Calculated properties

an isolated pair of neutral K and Ir atoms, lowest electronic state found, spin-unrestricted
functional: scalar-relativistic r2SCAN
total spin squared ⟨S²⟩ at an interatomic distance of 0.7 Å: 0.00
total spin squared ⟨S²⟩ at an interatomic distance of 0.8 Å: 0.00
total spin squared ⟨S²⟩ at an interatomic distance of 0.9 Å: 0.00
total spin squared ⟨S²⟩ at an interatomic distance of 1 Å: 0.00
total spin squared ⟨S²⟩ at an interatomic distance of 1.1 Å: 0.00
total spin squared ⟨S²⟩ at an interatomic distance of 1.2 Å: 0.00

neutral Ca atom interacting with a neutral Ga atom in vacuum, lowest-energy spin-unrestricted solution found
functional: scalar-relativistic r2SCAN
total spin squared ⟨S²⟩ at an interatomic distance of 0.5 Å: 0.77
total spin squared ⟨S²⟩ at an interatomic distance of 0.6 Å: 3.76
total spin squared ⟨S²⟩ at an interatomic distance of 0.7 Å: 3.76
total spin squared ⟨S²⟩ at an interatomic distance of 0.8 Å: 3.77
total spin squared ⟨S²⟩ at an interatomic distance of 0.9 Å: 3.77
total spin squared ⟨S²⟩ at an interatomic distance of 1 Å: 3.77